Computed values

Cs₂TiO₈P₂ (100) in Pnma, No. 62; the study of adsorption in HSE06 (starting from r2SCAN's structures); HSE06 adsorption energy of H: 0.30 eV
InCdBr₃ (010) in Pnma, No. 62, slab: large; the study of adsorption in HSE06 (starting from r2SCAN+rVV10's structures); HSE06 adsorption energy of H: 1.61 eV
Bi₂K₄O₅ (011̄) in P1̄, No. 2; the study of adsorption in HSE06 (starting from r2SCAN's structures) (remark: at this coverage); HSE06 adsorption energy of H: 0.38 eV
NiTaAs (210) in Pnma, No. 62; the study of adsorption in HSE06 (starting from r2SCAN's structures); HSE06 adsorption energy of H: -0.826 eV
AuSbTe in C2/m, (100) surface; the study of adsorption in HSE06 (starting from r2SCAN+rVV10's structures); HSE06 adsorption energy of H: 0.25 eV
ZnZr₃O (130) in Cmcm, No. 63; the study of adsorption in HSE06 (starting from r2SCAN's structures); HSE06 adsorption energy of H: -1.23 eV
Pd3Ge2 in Cmcm, (130) surface; the study of adsorption in HSE06 (starting from r2SCAN's structures); HSE06 adsorption energy of H: -0.18 eV; HSE06 adsorption energy of S: -0.298 eV; difference in adsorption energies (H minus S) at the HSE06 level: 0.12 eV
WMoB in Fmmm, (100) surface; the study of adsorption in HSE06 (starting from r2SCAN's structures); HSE06 adsorption energy of H: -1.09 eV
Cu4GeS4 in P21/c, (010) surface; the study of adsorption in HSE06 (starting from r2SCAN's structures); HSE06 adsorption energy of H: 0.72 eV
orthorhombic V₂Mn₃O₈ (110); the study of adsorption in HSE06 (starting from r2SCAN's structures); HSE06 adsorption energy of H: -0.38 eV
Bi₂Sr₃O (150) in Cmcm, No. 63; the study of adsorption in HSE06 (starting from r2SCAN's structures); HSE06 adsorption energy of H: -0.40 eV
GaNb₂C MAX phase (101̄0); the study of adsorption in HSE06 (starting from r2SCAN's structures); HSE06 adsorption energy of H: -0.39 eV
YHf3N4 in P63/mmc, (0001) surface; the study of adsorption in HSE06 (starting from r2SCAN's structures); HSE06 adsorption energy of H: -1.21 eV; HSE06 adsorption energy of N: -0.51 eV; difference in adsorption energies (H minus N) at the HSE06 level: -0.69 eV
CuHfGeAs (112) in P4/nmm, No. 129; the study of adsorption in HSE06 (starting from r2SCAN's structures); HSE06 adsorption energy of H: -0.69 eV
YLa₂Te₄ (112) in I4̄2d, No. 122; the study of adsorption in HSE06 (starting from r2SCAN+rVV10's structures); HSE06 adsorption energy of H: -0.77 eV
Ni₆Sc₃Ge₂ (110) in Im3̄m, No. 229; the study of adsorption in HSE06 (starting from r2SCAN's structures); HSE06 adsorption energy of H: -1.36 eV
HfWSi in P-62m, (11-21) surface; the study of adsorption in HSE06 (starting from r2SCAN's structures) (remark: on one of two sides that nearly tie); HSE06 adsorption energy of H: -1.307 eV
La2Pd5Au12 in R-3m, (10-11) surface; the study of adsorption in HSE06 (starting from r2SCAN's structures); HSE06 adsorption energy of H: -0.382 eV; ΔE_ads(CO) at the HSE06 level: -1.30 eV; HSE06 adsorption energy difference E_ads(H) − E_ads(CO): 0.92 eV
CuZr₂Sb₃ (001) in P4̄m2, No. 115; the study of adsorption in HSE06 (starting from r2SCAN's structures); HSE06 adsorption energy of H: -0.20 eV
rock-salt CaS in Fm-3m, (100) surface; the study of adsorption in HSE06 (starting from r2SCAN's structures); HSE06 adsorption energy of H: 2.01 eV
inverse perovskite InPr₃N (100); the study of adsorption in HSE06 (starting from r2SCAN's structures); HSE06 adsorption energy of H: -0.82 eV; HSE06 adsorption energy of N: -1.54 eV; difference in adsorption energies (H minus N) at the HSE06 level: 0.72 eV
Re₂Mo₂ZnS₈ (110) in Imm2, No. 44; the study of adsorption in HSE06 (starting from r2SCAN+rVV10's structures); HSE06 adsorption energy of H: 0.17 eV
Ga₇Au₄Y₃ (001) in C2/m, No. 12; the study of adsorption in HSE06 (starting from r2SCAN's structures); HSE06 adsorption energy of H: -0.363 eV
Sc₂NS (101̄4) in R3̄m, No. 166; the study of adsorption in HSE06 (starting from r2SCAN's structures); HSE06 adsorption energy of H: -0.18 eV; HSE06 adsorption energy of Cl: -2.15 eV; difference in adsorption energies (H minus Cl) at the HSE06 level: 1.96 eV